Calculated properties

## Ti at the Σ5 symmetric tilt grain boundary with [001] tilt axis and (210) GB plane in bcc W, one solute per 0.90 nm² of boundary area
r²SCAN results
remark: not checked against measurements
free-surface segregation energy, ΔE_seg^FS, relative to substitutional solute in bulk W, for the lowest-energy site on either fracture surface (negative = segregation favored): -0.78 eV